Computed values

* second transition state in the aqueous cleavage of the Hf-O bond of Hf(OH)3-OHf(OH)3 (a cluster model of HfO2) by NH2OH (by its O), 3 further explicit waters, etchant at 1 mol/L, a path on which the metal first binds the new group; at this point: Hf-O breaks: ωB97M-V/SMD//B3LYP-D4 Wiberg bond order between the central Hf and the leaving O 0.05, IAO atomic charge at the Hf centre 1.77 e, IAO charge q(O) of the leaving atom -0.86 e